When rhombohedral Sn3Si4C3 [R3m] is calculated with revTPSS (remark: doubtful), the DOS within ~0.2 eV of E_F is 0.192 states/eV per atom.

We ran DFT-r2SCAN on L21 TiCu2Al (+2.4% biaxial strain in the (111) plane, other dimensions held) and found that its DOS within ~0.2 eV of E_F is 0.420 states/eV per atom, its Fermi velocity averaged over the Fermi surface is 5.105 10⁵ m/s, its E_strained − E_unstrained is 16.07 meV atom⁻¹ and its mean in-plane stress (negative in compression) is 7.844 GPa.

When tetragonal LiZrPdIn [P4/nmm] (on the lattice of LiZrNiIn) is calculated with LAK, the DOS within ~0.2 eV of E_F is 0.465 states/eV per atom.

When cubic Laves phase PuNi2 is calculated with v2-sregTM, the DOS within ~0.2 eV of E_F is 1.753 states/eV per atom, the spin polarisation in the vicinity of the Fermi level is 72.34 % and the maximum local spin moment is 4.982 μ_B.

We ran WC on Ni3AuO [Pm-3m] and found that its DOS within ~0.2 eV of E_F is 1.070 states/eV per atom, its Hill shear modulus is 52.88 GPa, its isotropic Young's modulus in the Voigt–Reuss–Hill (VRH) scheme is 146.3 GPa, its elastic modulus C11 is 306.9 GPa, its elastic modulus C12 is 161.0 GPa and its elastic modulus C44 is 42.55 GPa.

When hexagonal ZnPbSi4N2 [P-6m2] (on the lattice of ZnPbGe4N2) is calculated with optB88-vdW, the DOS within ~0.2 eV of E_F is 0.357 states/eV per atom.

When HfTaSnS6 [Cm] is calculated with rVV10, the DOS within ~0.2 eV of E_F is 0.263 states/eV per atom.

We ran MS1 on tetragonal Ba2PdHg3Ga4 [P-4m2] (on the lattice of Ba2PdAu3Ga4) and found that its DOS within ~0.2 eV of E_F is 0.421 states/eV per atom.

We ran DFT-HSE06 on HfCu4Zn [F-43m] (-1.5% uniaxial strain along [110]) and found that its DOS within ~0.2 eV of E_F is 0.107 states/eV per atom.

We ran vdW-DF3-opt1 on HfZr2STe5 [Cm] (-0.5% biaxial strain in the (001) plane) and found that its DOS within ~0.2 eV of E_F is 0.237 states/eV per atom.

We ran HSE12s+SOC on monoclinic WPt2Se3Te3 [Cm] (at 4 GPa) and found that its DOS within ~0.2 eV of E_F is 0.345 states/eV per atom.

When Co8Ru [I4/mmm] is calculated with DFT-PBEsol (remark: doubtful: two programs disagree under PBEsol), the DOS within ~0.2 eV of E_F is 1.485 states/eV per atom and the spin polarisation in the vicinity of the Fermi level is -29.09 %.

We ran vdW-DF-cx on monoclinic TaPt2S3Se3 [Cm] and found that its DOS within ~0.2 eV of E_F is 0.502 states/eV per atom.

When tetragonal CaIr2In2 [I4/mmm] is calculated with DFT-r2SCAN, the DOS within ~0.2 eV of E_F is 0.414 states/eV per atom.

We ran r2SCAN-L on tetragonal Mg2La2Sb2C [I4/mmm] and found that its DOS within ~0.2 eV of E_F is 0.148 states/eV per atom.

When rhombohedral Co4Al3Si [R3] is calculated with DFT-HSE06, the DOS within ~0.2 eV of E_F is 0.402 states/eV per atom, the Hill shear modulus is 113.1 GPa, the isotropic Young's modulus in the Voigt–Reuss–Hill (VRH) scheme is 284.6 GPa, the elastic modulus C11 is 350.5 GPa, the elastic modulus C12 is 125.5 GPa and the elastic modulus C13 is 107.2 GPa.